DFT (r2SCAN) gives Li₂MgCrRe₂B₆P₁₂ in #8 a Debye-averaged speed of sound of 4.79 km/s, a fastest elastic wave speed in any crystal direction of 7.82 km/s, a minimum acoustic velocity v_min over all propagation directions of 3.70 km/s, an acoustic impedance Z (polycrystal) of 33.3 MRayl and a Cahill minimum thermal conductivity κ_min at 300 K of 1.25 W m⁻¹ K⁻¹.
DFT (r2SCAN) predicts that PtSiS in #29 has a Debye-averaged speed of sound of 3.57 km/s, a fastest elastic wave speed in any crystal direction of 6.23 km/s, a minimum acoustic velocity v_min over all propagation directions of 2.87 km/s, an acoustic impedance Z (polycrystal) of 48.9 MRayl and a Cahill minimum thermal conductivity κ_min at 300 K of 0.93 W m⁻¹ K⁻¹.
r2SCAN+rVV10 predicts that Ba₈AgP₅ in #17 has a Debye-averaged speed of sound of 2.20 km/s, a fastest elastic wave speed in any crystal direction of 3.85 km/s, a minimum acoustic velocity v_min over all propagation directions of 1.66 km/s, an acoustic impedance Z (polycrystal) of 17.0 MRayl and a Cahill minimum thermal conductivity κ_min at 300 K of 0.39 W m⁻¹ K⁻¹.
DFT (r2SCAN) gives Bi4Ti3O12 in I-43d a Debye-averaged speed of sound of 2.46 km/s, a fastest elastic wave speed in any crystal direction of 3.93 km/s, a minimum acoustic velocity v_min over all propagation directions of 2.06 km/s, an acoustic impedance Z (polycrystal) of 22.9 MRayl and a Cahill minimum thermal conductivity κ_min at 300 K of 0.66 W m⁻¹ K⁻¹.
DFT (r2SCAN) predicts that Be₂SnGeP₄ in #115 has a Debye-averaged speed of sound of 4.47 km/s, a fastest elastic wave speed in any crystal direction of 7.06 km/s, a minimum acoustic velocity v_min over all propagation directions of 3.51 km/s, an acoustic impedance Z (polycrystal) of 24.8 MRayl and a Cahill minimum thermal conductivity κ_min at 300 K of 1.00 W m⁻¹ K⁻¹.
DFT (r2SCAN) predicts that Be₂VBO₆ in #5 has a Debye-averaged speed of sound of 5.45 km/s, a fastest elastic wave speed in any crystal direction of 10.06 km/s, a minimum acoustic velocity v_min over all propagation directions of 4.34 km/s, an acoustic impedance Z (polycrystal) of 28.4 MRayl and a Cahill minimum thermal conductivity κ_min at 300 K of 1.66 W m⁻¹ K⁻¹.
DFT (r2SCAN) predicts that CsScBr₄ in #14 has a Debye-averaged speed of sound of 1.28 km/s, a fastest elastic wave speed in any crystal direction of 2.62 km/s, a minimum acoustic velocity v_min over all propagation directions of 0.94 km/s, an acoustic impedance Z (polycrystal) of 7.5 MRayl and a Cahill minimum thermal conductivity κ_min at 300 K of 0.22 W m⁻¹ K⁻¹.
DFT (r2SCAN) gives BaSr₃Sc₂Ga₂O₁₀ in #1 a Debye-averaged speed of sound of 3.88 km/s, a fastest elastic wave speed in any crystal direction of 6.68 km/s, a minimum acoustic velocity v_min over all propagation directions of 3.18 km/s, an acoustic impedance Z (polycrystal) of 31.7 MRayl and a Cahill minimum thermal conductivity κ_min at 300 K of 1.06 W m⁻¹ K⁻¹.